Computed values

DFT (r2SCAN) run on Ta on Cu sites at the (211) twin boundary in θ-CuAl₂, solute on the roomiest Cu site, 0.74 nm² of boundary per solute atom (remark: not checked against measurements; a lower, rearranged form isn't counted) finished: energy of the segregated solute minus that of the solute on a substitutional site in bulk CuAl₂ = -0.89 eV
DFT (PBEsol) run on Si substituting for Al at the coincidence interface of Al-terminated θ-CuAl2(001) with Ta-terminated WC-type TaN(0001), one solute atom per 1.08 nm², matched at 3:15 surface cells, rotated by 15°, TaN strained by 0.1% and -3.7% (remark: not checked against measurements; an idealized interface, with no sites tried inside the TaN) finished: ΔE_seg for the lowest-energy segregation site, bulk CuAl₂ substitutional reference (negative = attractive) = -0.42 eV